DFT results

crystal, symmetry, theory, remark, highest Γ-point phonon frequency [1/cm]
AgTeF6, "Fm-3m, #225", vdW-DF-cx, without LO-TO splitting, 452